[PBE] Rb₂KMoF₆ in Fm-3m, No. 225: computed band-gap energy = 1.77 eV
[r²SCAN] Na₂EuScO₄ in Cm, No. 8: computed band-gap energy = 0.46 eV
[HSE06] Cs₂(N₃)Br in I4/mmm, No. 139: computed band-gap energy = 5.35 eV
[HSE06] La2ScCl9 in P63: computed band-gap energy = 5.22 eV